DFT results

compound  symmetry  system  functional  remark  result  lab value
Pa2CdC  P63/mmc  -  PBEsol  -  incompressibility 86 GPa  -
orthorhombic LaGaN$_{2}$  Pbca, No. 61  -  G0W0 with the Wannier-Mott model (from r2SCAN)  with the binding by the Wannier-Mott model  theoretical E$_{g}$^opt (G0W0+BSE) 3.07 eV  -
tetragonal TiGe$_{2}$O$_{6}$  P4$_{2}$/mnm, No. 136  temperature: 300  Boltzmann equation in PET-MAD, on a structure that the potential relaxed and DFT didn't  -  off-diagonal share of the lattice thermal conductivity at 300 K in an MLIP-based BTE calculation 4.00 %; fraction of the scattering of heat-carrying phonons arising from four-phonon (4ph) processes at 300 K in a Boltzmann transport calculation with a machine learning interatomic potential (MLIP) 4.0 %; phonon MFP at 50% of cumulative κ$_{L}$ at 300 K from the Boltzmann transport equation with an MLIP 50.9 nm; MLIP lattice thermal conductivity in the a direction at 300 K from the phonon BTE 17.79 W/mK; κ$_{L}$ along b at 300 K (BTE, MLIP) 17.79 W/mK; lattice thermal conductivity along [001] at 300 K obtained by solving the BTE with MLIP force constants 23.95 W/mK  -
orthorhombic LiBa$_{3}$GaP$_{2}$H$_{2}$S  Pmm2, No. 25  -  r2SCAN  -  density ρ 4.42 g cm⁻³; energy relative to competing phases 52 meV atom⁻¹; E$_{coh}$ 3.61 eV atom⁻¹  -
rhombohedral NaAg$_{3}$Ni$_{2}$O$_{6}$  R$\bar{3}$c, No. 167  -  r2SCAN  -  formation energy from the elements -0.80 eV atom⁻¹  -
tetragonal ZrSiS  P4/nmm, No. 129  -  r2SCAN  -  density ρ 4.90 g cm⁻³; energy relative to competing phases -101 meV atom⁻¹; E$_{coh}$ 5.79 eV atom⁻¹; Fermi-level density of states 0.12 per eV per atom  density = 4.96 g/cm³ (tetragonal, calculated from X-ray cell)
LiGaO2  Cm  -  HSE06  -  theoretical band gap E$_{g}$ 3.34 eV  LiGaO2 (orthorhombic, Pna21): band gap = 5.6 eV
tetragonal ordered LiZnIn$_{0.5}$Ga$_{0.5}$P$_{2}$  P$\bar{4}$m2, No. 115  -  HSE06  -  atomic volume 18.6 A^3/atom  -
GeSiF6  C2/c  (111) surface  r2SCAN+rVV10  -  surface energy per unit area 0.37 J m-2  -
Au2InGaTe4  I222  temperature: 600, bands: hse06, carriers: electrons, doping: 19  strained cells' stresses (r2SCAN)  -  longitudinal modulus C$_{L}$ as entered in AMSET 31 GPa  -
Co2Be9Al  P-4m2  -  anisotropic Eliashberg theory in r2SCAN  -  anisotropic Eliashberg T$_{c}$ (r2SCAN) 0.0 K  -
GeSbTe3  Pc  -  strained cells' stresses (r2SCAN+rVV10)  -  longitudinal modulus C$_{L}$ as entered in AMSET 27 GPa  -